vertical YOBr/MoSi$_{2}$N$_{4}$ heterostructure of monolayers by r2SCAN+rVV10 with HSE06 band edges => conduction band step from MoSi$_{2}$N$_{4}$ to YOBr 1.41 eV
hexagonal MgB$_{2}$ (10-11)/orthorhombic Ca$_{2}$SnO$_{4}$ (111) interface by r2SCAN+rVV10 with HSE06 band edges (remark: this method failed a lab check: a barrier's change between two metals on one substrate) => electron injection barrier 0.915 eV, hole injection barrier 3.56 eV
I-42d AgGaSe2(110) on Pbam Bi2Al4O9(100) by r2SCAN+rVV10 => interface separation energy 0.776 J m-2, minimum interfacial distance 1.85 Å, dipole-induced potential shift at the interface 1.89 eV
tetragonal CuAl$_{2}$ (101)/cubic RbCl (100) interface by r2SCAN+rVV10 with HSE06 band edges (remark: this method failed a lab check: a barrier's change between two metals on one substrate) => electron injection barrier 2.60 eV, hole injection barrier 3.69 eV
PtSeS on PtTeSe by r2SCAN+rVV10 with HSE06 band edges => conduction band step from PtTeSe to PtSeS 0.00124 eV
(010) Ni$_{4}$SiY surface (space group Cmmm, orthorhombic), spin-paired calculation by r2SCAN => E$_{surf}$ 2.02 J m-2
ZrSi$_{2}$/SiGe (100) interface by r2SCAN => γ$_{int}$ 0.847 J m-2
fluorite-type NiSi$_{2}$ (110)/cubic BP (110) junction by r2SCAN+rVV10 (remark: this method failed a lab check: work of separation) => interface separation energy 2.39 J m-2
vertical CdCl$_{2}$/Mo$_{0.5}$W$_{0.5}$Te$_{2}$ heterostructure of monolayers by r2SCAN+rVV10 => areal binding energy 12.1 meV/Å², interlayer spacing 3.63 Å, interface dipole (ID) -0.0461 eV
vertical MgCl$_{2}$/GaS heterostructure of monolayers by r2SCAN+rVV10 => areal binding energy 10.4 meV/Å², interlayer spacing 3.45 Å, interface dipole (ID) -0.0632 eV
rhombohedral Th$_{3}$N$_{4}$ (0001)/hexagonal ZnO (0001)A by r2SCAN+rVV10 with HSE06 band edges => valence band step from ZnO to Th$_{3}$N$_{4}$ 1.56 eV, conduction band step from ZnO to Th$_{3}$N$_{4}$ 1.27 eV
α-Pt$_{2}$Si (101)/cubic LaRu$_{2}$ (111) junction by r2SCAN+rVV10 => interface separation energy 2.61 J m-2, minimum interfacial distance 2.57 Å, work function difference (Pt$_{2}$Si minus LaRu$_{2}$) 2.31 eV
F-43m BN(110) on P2/c InTaO4(110) by r2SCAN+rVV10 => interface separation energy 1.99 J m-2, minimum interfacial distance 1.50 Å, dipole-induced potential shift at the interface 0.985 eV
cubic LaN (100)/rhombohedral MoS$_{2}$ (0001) by r2SCAN+rVV10 with HSE06 band edges => valence band step from MoS$_{2}$ to LaN 0.565 eV, conduction band step from MoS$_{2}$ to LaN -0.204 eV
Pt (001)/SrO-terminated cubic perovskite-structured SrTiO$_{3}$ (001) interface by r2SCAN+rVV10 => interfacial separation 2.43 Å
CuCdGaS3 (space group C2221), partner: Ag(001) by r2SCAN => work of adhesion W$_{ad}$ on Ag(001) (r2SCAN) 0.70 J m-2